Crystal & Space group & System & Functional & r$_{min}$(Bi–O), charge state q = 0 [angstrom] & Displacement of Bi from the lattice site in charge state 0 [angstrom] & r$_{min}$(Bi–O), charge state q = -1 [angstrom] & Displacement of Bi from the lattice site in charge state -1 [angstrom] & r$_{min}$(Bi–O), charge state q = -2 [angstrom] & Displacement of Bi from the lattice site in charge state -2 [angstrom] \\
\hline
wurtzite BeO & P63mc & Bi on Be's site & DD-RSH-CAM & 2.12 & 0.19 & 2.14 & 0.27 & 2.13 & 0.30 \\